DFT results

With rVV10, we obtain for a neutral Nb vacancy (4-fold site) in Nb2W2S7Te in P1 (24-atom cell) a density of states N(E) averaged over approximately E_F ± 0.4 eV of 0.417 states/eV per atom.

Calculations on a neutral niobium monovacancy (V_{Nb}) (site 2 of 3) in Zr2Nb5C3 in R-3m, no. 166 (calculated in a cell of 40 atoms) with r²SCAN+D3(BJ)-ATM yield a density of states N(E) averaged over approximately E_F ± 0.4 eV of 0.679 states/eV per atom.

Calculations on a neutral cobalt monovacancy (V_{Co}) in HfCo2Ga in P63/mmc, no. 194 (calculated in a cell of 32 atoms) with GGA-PBEsol yield a density of states N(E) averaged over approximately E_F ± 0.4 eV of 1.078 states/eV per atom, a spin polarization around the Fermi energy of -0.95 %, a net spin magnetisation per cell of 0.299 μ_B and a largest local spin magnetic moment μ_spin of 0.443 μ_B.

Calculations on HfZrAu2Ge4 in P4mm, no. 99 with r²SCAN+SOC yield a density of states N(E) averaged over approximately E_F ± 0.4 eV of 0.407 states/eV per atom.

With GGA-PBEsol, we obtain for a neutral Au vacancy (next to 7 In and 1 Sb) in Au3In4Sb2 in P3m1 (36-atom cell) a density of states N(E) averaged over approximately E_F ± 0.4 eV of 0.376 states/eV per atom.

Calculations on a neutral nickel antisite on the zinc site (Ni_{Zn}) in Zr3Ir2NiZn2Ga in Cm, no. 8 (calculated in a cell of 27 atoms) with OFR2 yield a density of states N(E) averaged over approximately E_F ± 0.4 eV of 0.686 states/eV per atom.

With r²SCAN+SOC, we obtain for Sr2Pt3AuAs4 in P-4m2 a density of states N(E) averaged over approximately E_F ± 0.4 eV of 0.373 states/eV per atom.

Calculations on neutral nitrogen in an interstitial position (N_{i}) in Sc3O in P6322, no. 182 (calculated in a cell of 24 atoms) with mBEEF yield a density of states N(E) averaged over approximately E_F ± 0.4 eV of 1.022 states/eV per atom.

Calculations on In substituting for Ir in MoIr3 in P63/mmc (1 in 18) with r²SCAN yield a density of states N(E) averaged over approximately E_F ± 0.4 eV of 0.659 states/eV per atom.

With HISS, we obtain for neutral oxygen in an interstitial position (O_{i}) in NbTi5C6 in P-3m1, no. 164 (calculated in a cell of 48 atoms) a density of states N(E) averaged over approximately E_F ± 0.4 eV of 0.137 states/eV per atom.

With OFR2, we obtain for TaIr2 in P-1, no. 2 a density of states N(E) averaged over approximately E_F ± 0.4 eV of 0.603 states/eV per atom.

With optB88-vdW, we obtain for a neutral calcium monovacancy (V_{Ca}) in CaGeN in P4/nmm, no. 129 (calculated in a cell of 24 atoms) a density of states N(E) averaged over approximately E_F ± 0.4 eV of 0.180 states/eV per atom.

Calculations on zinc substituting for aluminum (Zn_{Al}) (next to 6 Al, 5 Pt and 2 Rh) in RhPt3Al4 in R3, no. 146 (site fraction 1/16) with r²SCAN+SOC yield a density of states N(E) averaged over approximately E_F ± 0.4 eV of 0.405 states/eV per atom.

Calculations on a neutral silver monovacancy (V_{Ag}) in LaAg2Al3 in P6/mmm, no. 191 (calculated in a cell of 36 atoms) with GGA-PBEsol yield a density of states N(E) averaged over approximately E_F ± 0.4 eV of 0.338 states/eV per atom.

Calculations on MnRh2TeO8 in P2/m, no. 10 with HSE yield a density of states N(E) averaged over approximately E_F ± 0.4 eV of 0.052 states/eV per atom, a spin polarization around the Fermi energy of 10.29 % and a largest local spin magnetic moment μ_spin of 2.829 μ_B.

With MS1, we obtain for Pt2TeSe3 in Pmc21, no. 26 a density of states N(E) averaged over approximately E_F ± 0.4 eV of 0.332 states/eV per atom.